Calculated properties

bare Ru(0001), surface Ru atom (bonded to 9 Ru, and to 2 C of the adsorbate; 0.1 Å above the adsorbate-free surface's top heavy atom; one of 2 alike) beside reacted thiophene (rearranged), coverage 0.99 per nm² by r2SCAN ΔSCF on r2SCAN+rVV10 geometries (remark: its lab check passed, but had no case like this; other products may be lower) → BE(Ru 3d5/2) relative to the Fermi edge with single-line experimental calibration 279.66 eV, EB(Ru 3d5/2) − EB(substrate Ru 3d5/2) -0.33 eV, initial-state term of ΔEB(Ru 3d5/2) relative to the substrate line -0.34 eV, final-state term of ΔEB(Ru 3d5/2) relative to the substrate peak 0.01 eV
bare RuAl(110), surface Ru atom (bonded to 6 Al and 4 Ru, and to 2 C of the adsorbate; 0.2 Å above the adsorbate-free surface's top heavy atom; one of 2 alike) beside intact adsorbed pyridine, coverage 1.00 per nm² by RPBE ΔSCF on r2SCAN+rVV10 geometries (remark: its lab check passed, but had no case like this; its calibration, in a metal, may not carry over) → BE(Ru 3d5/2) relative to the Fermi edge with single-line experimental calibration 278.95 eV
H-terminated Si(100)-(2×1) (one H per dimer atom), Ru atom (in C7H10Ru; bonded to H and 5 C, and to 2 Si of the surface) of the adsorbed product of the step Si-H* + Ru(EtCp)(dmpd) → Si-Ru(EtCp)* + Hdmpd (dmpd = 2,4-dimethylpentadienyl), coverage 0.85 per nm² by PBEsol ΔSCF on r2SCAN+rVV10 geometries (remark: its lab check passed, but had no case like this; its calibration, in a metal, may not carry over; the product may have lower forms; less sure, as electrons probably drifted into a level that the hole pulls down; less sure for a transition metal in a compound) → ruthenium 3d5/2 ionisation energy referred to the adsorbate-free surface's vacuum level after calibration against a single measured line 284.51 eV
(2×2) phase of fcc-site O on Ir(111) at 1/4 ML coverage, Ru atom (bonded to H and 10 C) of intact adsorbed RuCp2, coverage 0.98 per nm² by RPBE ΔSCF on r2SCAN+rVV10 geometries (remark: its lab check passed, but had no case like this; partly dissociated, with a bond stretched by over 18%; its calibration, in a metal, may not carry over; less sure for a transition metal in a compound) → BE(Ru 3d5/2) relative to the Fermi edge with single-line experimental calibration 280.77 eV
bare W(110) surface, Ru atom (in C5H5Ru; bonded to 5 C, and to 4 W of the surface) of the adsorbed product of the step RuCp2 → Ru(C5H5)* + C5H5*, coverage 0.88 per nm² by r2SCAN ΔSCF on r2SCAN+rVV10 geometries (remark: its lab check passed, but had no case like this; its calibration, in a metal, may not carry over; the product may have lower forms; less sure for a transition metal in a compound) → BE(Ru 3d5/2) relative to the Fermi edge with single-line experimental calibration 279.62 eV